First-principles data

DFT-PBEsol gives P<sub>4</sub>Sn<sub>3</sub>(11-20) (space group R-3m, No. 166) (8.2 Å thick) (remark: doubtful) a density of states within about 0.2 eV of the Fermi level of 0.237 states/eV per atom.

DFT-r2SCAN gives BaIn<sub>3</sub>Pt(100) (space group I4mm, No. 107) (4.8 Å thick) a density of states within about 0.2 eV of the Fermi level of 0.703 states/eV per atom.

r2SCAN-L predicts that HfP<sub>2</sub>Sc (space group I4<sub>1</sub>/amd, No. 141) has a density of states within about 0.2 eV of the Fermi level of 0.341 states/eV per atom.

DFT-r2SCAN gives CuNiRhTa(100) (space group I-4m2, No. 119) (7.6 Å thick) a density of states within about 0.2 eV of the Fermi level of 0.812 states/eV per atom.